Calculated properties

At the GGA-PBEsol level, ZrGe2SiO8 (Amm2, no. 38) (remark: doubtful: it includes the strain energy of another functional's geometry) shows an energy of formation of -2.3 eV/atom.